DFT results

Formula, Case, Method, Remark, Zinc-67 quadrupolar coupling C_Q [MHz]
amorphous InGaZnO4 (a-InGaZnO4), "Zn atom (bonded to 4 O; to 5 O without the defect; 2.41 Å from the defect) at an O vacancy holding one H (charge +1; as H on metal; the missing O was bonded to 1 In, 1 Ga and 2 Zn; nearest metals Ga at 2.0 Å, Zn at 2.2 Å, Zn at 2.4 Å, In at 3.0 Å and Ga at 3.1 Å)", LAK on r2SCAN geometries, such values missed their lab check; a learned potential made the glass, 28.5